α-quartz SiO<sub>2</sub>(0001) with a silanol number of 9.7 OH/nm² (all geminal), etch step (*O)SiF3 + CH3F(g) → *OCH3 + SiF4(g) (CH3F breaking the last Si-O back bond; once the site has reacted with 1 HF), in-plane cell area of 1.44 nm² by transition-state theory on HSE06-D3(BJ)//r²SCAN+rVV10 with a ωB97M-V cluster correction (remark: r2SCAN+rVV10 missed its lab check on barriers; other bonds change too) → log10 of the rate of crossing the barrier in s⁻¹ (from the gas at 1 Torr, per free site, 25 °C) -65.1, log10 of the rate of crossing the barrier in s⁻¹ (from the gas at 1 Torr, per free site, 250 °C) -36.7, log10 of the rate of crossing the barrier in s⁻¹ (from the gas at 1 Torr, per free site, 600 °C) -21.4, log10 of the rate constant of crossing the barrier in s⁻¹ (from the adsorbed state, 25 °C) -61.1, log10 of the rate constant of crossing the barrier in s⁻¹ (from the adsorbed state, 250 °C) -30.6, log10 of the rate constant of crossing the barrier in s⁻¹ (from the adsorbed state, 600 °C) -14.4